gaseous SeOF⁺, singlet, cation of: fluorooxoselenium | ωB97X-D3(BJ) | Hirshfeld partial charge on selenium 1.06 e | Hirshfeld partial charge on oxygen -0.05 e | Hirshfeld partial charge on fluorine -0.01 e
a-In–Ga–Zn–O with cation ratio In:Ga:Zn = 10:1:1, O atom (bonded to 2 In and 1 Ga; 2.96 Å from the defect) at an O vacancy holding one H (charge -1; as H on metal; the missing O was bonded to 2 In and 1 Ga; nearest metals Ga at 2.0 Å, In at 2.7 Å, In at 3.0 Å, In at 3.1 Å and In at 3.4 Å) | DFT (r2SCAN) (remark: such values missed their lab check; a learned potential made the glass; it may ionize in a larger cell; metals trap two of the electrons, and in HSE06 such forms are almost never as stable as charge +1; includes a lasting rearrangement of the glass) | C_Q (e²qQ/h) of ¹⁷O 4.99 MHz | EFG asymmetry parameter η 0.34
α-Al2O3 (0001) (hydroxylated, bridging OH: 15.3 nm⁻²), F atom (bonded to Mo) of intact adsorbed MoF6, coverage 0.73 × 10¹⁴ cm⁻² | r²SCAN+rVV10 (remark: a bond of the surface opens) | F-Mo bond distance 1.83 Å | height along the surface normal, measured from the adsorbate-free slab's topmost heavy atom 4.2 Å
initially bare Si(100), with buckled dimers (p(2×2)), then modified (added F: 1.7 per nm²), recoil ejection of SiF from the surface, kick along the outward normal to the group SiF as a whole, which has 3 Si-Si bonds to the surface and whose Si lies 1.51 Å below the highest atom, 1.18 nm² cell at 0 K, one trajectory after a recoil of 8.285 eV | r²SCAN molecular dynamics | normal component of the SiF kinetic energy after 99.76 fs 1.26 eV | normal component of the SiF kinetic energy after 122.62 fs 1.07 eV
SiH3SiH2* dissociation into SiH3* and SiH2* on Ni(111) | harmonic transition-state theory on r²SCAN+rVV10//rev-vdW-DF2 (remark: the same calculation in rev-vdW-DF2 missed its lab check on barriers; the path may rise further; a lower path, on which other bonds change too, may exist; only an estimate, as no saddle converged; further bonds break past the saddle) | log10 k_fwd (s⁻¹) at 200 °C 6.9 | log10 k_fwd (s⁻¹) at 300 °C 7.8 | log10 k_fwd (s⁻¹) at 400 °C 8.4 | log10 of the reverse rate coefficient in s⁻¹ per surface site at 300 °C, for unit coverages of the reacting species -3.3
BN (space group F-43m), Na_B, q = -2 | DFT (r2SCAN) | direction-independent on-site spring constant k of sodium 24.0 eV/Å²
gas-phase reaction Sc(acac)3 → Sc(CH3C(O)CHC(CH2)O)(acac) + Hacac, Hacac: acetylacetone (enol), acac: acetylacetonate | transition-state theory on r²SCAN-D4//ωB97M-V with Lindemann falloff (remark: the same calculation in ωB97M-V missed its lab check on main-group rates; the saddle lies below the separated products) | log10(k_max / s⁻¹) at 300 °C in 100 Pa N2, with k_max an upper bound on the rate constant -5.9
reaction IrCp(CO)2* → Ir(CO)2* + (Cp)* on Ir(211) | harmonic transition-state theory on r²SCAN+rVV10//rev-vdW-DF2 (remark: the same calculation in rev-vdW-DF2 missed its lab check on barriers; the barrier may be too low, as DFT didn't follow the whole path; it probably has a faster way to split; an earlier saddle may be higher) | log10 of the reverse rate coefficient in s⁻¹ per surface site at 300 °C, for unit coverages of the reacting species 5.2 | log10 γ at 300 °C, γ = reaction probability per gas-surface collision 0.0
P2 adsorbate on PtSi(011) with Si termination, indexed with axes b < a < c | rev-vdW-DF2 | adsorbate net charge from Bader charge analysis -0.82 e | ΔWF on adsorption, 1.58 nm² per adsorbate -0.02 eV | highest unscaled harmonic adsorbate frequency ω_max 380 cm⁻¹
substitutional nitrogen impurity (N_O) in amorphous In-Ga-Zn-O of composition In:Ga:Zn = 1:3:2, on a threefold-coordinated O site with Ga neighbors at 1.87, 1.87 and 1.88 Å in the pristine host | DD-PBE0 (remark: a learned potential made the glass; not checked against measurements, and a related check on crystals missed; a single hole may be bound too weakly; one site in one model) | effective correlation energy U 0.84 eV
the gas-phase reaction CH3C(CH3)NH → CH3CNH + CH3 | ωB97M-V//PBE0-D3(BJ) | enthalpy of reaction at 298 K 372.7 kJ mol⁻¹
L10 HgPd | RPBE + Boltzmann transport with electron-phonon scattering (remark: the same calculation in r2SCAN missed its lab check on Hall coefficients for a constant mean free path) | ordinary Hall coefficient R0 at 295 K in a weak field parallel to a (negative for electron-like carriers) -0.957 ×10⁻¹⁰ m³/C | low-field ordinary RH (295 K, H ∥ c) 0.524 ×10⁻¹⁰ m³/C | direction-averaged ordinary low-field Hall coefficient RH at 295 K (negative for electrons) -0.463 ×10⁻¹⁰ m³/C | phonon-limited Hall mobility at 295 K from direction-averaged transport coefficients 9.1 cm² V⁻¹ s⁻¹